HSE06-D3(BJ)//r2SCAN+rVV10 run on SiO₂(101) (α-cristobalite, 4.9 single silanols/nm²), reaction O-SiH2(NEt2)* + H2O → O-SiH(NEt2)(OH)* + H2 (co-reactant's ligand exchange; following O-H* + SiH2(NEt2)2 → O-SiH2(NEt2)* + HNEt2; the grafted Si is bonded to one O of the surface), calculated in a cell of 1.63 square nanometers finished: slab ε_LUMO referenced to the vacuum level (after the step, any evolved gas removed) = -0.89 eV